DFT results

RPA@r²SCAN run on Ta2Ti (P63/mmc) (remark: doubtful: the cell and its end members may not have kept one structure) finished: enthalpy of mixing ΔH_mix with respect to pure P6/mmm titanium and P6/mmm tantalum = 8.826 meV atom⁻¹
HISS run on orthorhombic TiS3 (Cmcm), free-standing 2D crystal, 1L nanosheet finished: calculated E_g (direct) = 1.472 eV, orientationally averaged effective hole mass (harmonic average) = 0.424 m₀; vs observed: bulk TiS3 (P21/m): band gap 1.3 eV
DFT-r2SCAN run on ThSi2-type YSi2, Sr_Y defect, 1 out of 10 finished: electronic density of states near the Fermi level (within about 0.4 eV) = 0.426 states/eV per atom
DFT (LDA) run on orthorhombic ordered In0.4Al0.6P0.6As0.4 (Imm2), (010) surface, slab thickness = 8.1 Å finished: calculated band gap E_g = 0.94 eV
DFT-HSE06 run on monoclinic Co3Al4 (C2/m) finished: electronic density of states near the Fermi level (within about 0.4 eV) = 0.464 states/eV per atom
HSE12s+SOC run on MgPt2Al (P4/mmm), (110) surface, 8.2 Å film finished: electron work function = 4.49 eV
DFT-PBEsol run on tetragonal LaCdGa2Al4 (P4/mmm) finished: bulk modulus B = 72 GPa
PET-OMat-S (machine-learned potential) run on triclinic Ta12MoW5 (P-1), well-separated dopants finished: E_int of the pair (< 0 for attraction) = 0.000 eV
DFT-HSE06 run on HfV2WO10 (P4), neutral O vacancy (next to 1 V), 28-atom cell, from the pure elements (remark: doubtful: it includes the strain energy of another functional's geometry) finished: defect formation enthalpy ΔH_f = 2.77 eV
DFT-HSE06 run on tetragonal RbCuCl3 (I4/mmm), O_i^{×} defect, calculated in a cell of 30 atoms finished: calculated largest energy gap near the Fermi level = 1.990 eV, cell spin magnetic moment = 0.000 μ_B, maximum local spin moment = 0.613 μ_B
DFT-HSE06 run on LaZnSi (I41md), neutral Si vacancy, 30-atom cell finished: electronic density of states near the Fermi level (within about 0.4 eV) = 0.498 states/eV per atom
r²SCAN+SOC run on orthorhombic Zr2Ru3PdSi3 (Amm2) finished: electronic density of states near the Fermi level (within about 0.2 eV) = 0.634 states/eV per atom